Calculated properties

barium pentatitanate [P21/c, No. 14]; r2SCAN meta-GGA; formation energy: -3.37 eV per atom